transition-state theory on r2SCAN+rVV10 run on a-MoO3 surface (4.1 OH nm⁻²) representing the native oxide of molybdenum, bis(acetylacetonato)dicarbonylruthenium adsorbed, 1.46 nm² cell, gas at 10 Pa (remark: not checked against measurements; one patch of a glass that a learned potential made) finished: log10 θ_mol,eq (fractional, non-reactive) at 250 °C = -4.5
transition-state theory on r2SCAN+rVV10 run on clean (0001) surface of ruthenium, tricarbonyl(trimethylenemethane)ruthenium adsorbed on a full inhibitor layer of 3-hexyne (bound by hexyne → C6H9* + ½ H2; 3.2 per nm²), 1.57 nm² cell, gas at 10 Pa (remark: not checked against measurements; with estimated vibrations) finished: log10 θ_mol,eq (fractional, non-reactive) at 250 °C = -10.1